Simulation summary

At the HSE level, a sheet of ZrTiAs2Br2 (remark: doubtful: this k-mesh is coarse for a metal) shows a work function of 4.9 eV.
According to PBE+D3(BJ), ordered AlSe₀.₂₅S₀.₇₅ (space group P3m1) (same cell size and shape as Ga₄SeS₃) has a hole mass (harmonic mean over directions) of 0.512 m_e.
At the LDA level, full-Heusler Co₂CrGa shows a density of states within about 0.2 eV of the Fermi level of 1.034 states/eV per atom, a mean Fermi velocity of 1.247 10⁵ m/s, a spin polarisation near the Fermi level of 95.13 % and a largest spin moment on one atom of 1.416 μB.
According to PET-MAD-S 1.6 (machine-learned potential), lithium borofluoride (LiBF₄) (space group P4̄3m) has a shear modulus (Hill average) of 21.73 GPa, a Young's modulus (Hill average) of 55.99 GPa, an elastic constant C11 of 74.30 GPa, an elastic constant C12 of 29.02 GPa, an elastic constant C44 of 21.14 GPa and a Poisson's ratio (Hill average) of 0.288.
At the GGA-PBE level, ZnMnSeS (space group P3m1) (-0.8% biaxial strain in the (0001) plane) shows a magnetic moment of 1.2 μB per atom.
At the rSCAN level, ordered Hf₀.₆Ti₀.₄O₂ (space group I4/mmm) (same cell size and shape as Hf₃Zr₂O₁₀) shows an electron effective mass of 2.33 electron masses.
At the PET-OMat-S+D3(BJ) (machine-learned potential) level, CdTeMoO6 (space group P-421m) (+2.4% biaxial strain in the (001) plane, other dimensions held) shows an energy relative to the unstrained cell of 9.088 meV/atom and a mean in-plane stress, positive in tension of 4.029 GPa.
At the PBE+D3(BJ) level, B-diniobium pentoxide (space group C2/c) shows a formation energy of -2.7 eV per atom. Experiment gives Nb2O5 (phase not stated) a formation enthalpy of -1940 kJ/mol (298 K).
According to LDA, Mn₃Fe₂O₅ (space group R3̄m) has a magnetic moment of 2.1 μB per atom.
At the PET-OMat-S (machine-learned potential) level, a sheet of SnSTe shows a mean in-plane Young's modulus of the sheet of 17.07 N/m.
At the EAM (force field) level, FePt₂Ni (space group P6̄m2) (remark: without LO-TO splitting) shows a highest zone-center phonon of 265 cm⁻¹.
According to r²SCAN, In₃Sb (space group Pmm2) has a volume of 28 Å³ per atom.
At the TPSS level, SbBN₂ (space group P6̄m2) (remark: doubtful: it includes the strain energy of another functional's geometry) shows a formation energy of 1.5 eV per atom.
At the PET-OMAD-S (machine-learned potential) level, KNaSbNbO₆ (space group F4̄3m) (+1.5% (110) biaxial strain) shows a volume of 13 Å³ per atom.
According to MACE-MPA-0+D3(BJ) (machine-learned potential), Cs2SrV4O12 (space group P4/mmm) (-1.5% uniaxial strain along [001]) has an energy relative to the unstrained cell of 0.906 meV/atom and a uniaxial stress, positive in tension of -1.018 GPa.
According to GGA-PBEsol, Ba2LaCu3O7 (space group Pmmm) (-1% biaxial strain in the (001) plane) has a density of states within about 0.4 eV of the Fermi level of 0.403 states/eV per atom.
At the PET-OMAD-S (machine-learned potential) level, Ti₅Pt₃Si₈ (space group Pm) (remark: without LO-TO splitting) shows a highest zone-center phonon of 459 cm⁻¹.
At the r²SCAN level, AgBi (space group Fm-3m) shows a density of states within about 0.2 eV of the Fermi level of 0.490 states/eV per atom and a mean Fermi velocity of 11.67 10⁵ m/s.
At the PET-OMat-S (machine-learned potential) level, In3GaSb4 (space group R3m) (remark: without LO-TO splitting) shows a highest zone-center phonon of 192 cm⁻¹.
According to PBE+D3(BJ), diantimony trisulfide (Sb₂S₃) (space group R3̄m) (remark: doubtful: the gap is so narrow that the bands may be inverted) has a hole mass (harmonic mean over directions) of 0.261 m_e.
According to mBJ, wurtzite indium monoantimonide (+0.75% [11̄00]/[112̄0] shear strain) has a calculated band gap of 0.6 eV. As measured, unstrained InSb (zincblende, F-43m) has a band gap of 0.18 eV (298 K).
According to GGA-PBEsol, Ti3Al5 (space group Pmmm) (+3% biaxial strain in the (010) plane) has a volume of 16 Å³ per atom.
At the LDA level, ε-titanium(II) oxide (remark: doubtful) shows a density of states within about 0.2 eV of the Fermi level of 0.142 states/eV per atom.
At the MACE-MPA-0 (machine-learned potential) level, Ba₂PtCdC₆ (space group Fm3̄m) shows a formation energy of 1.8 eV per atom.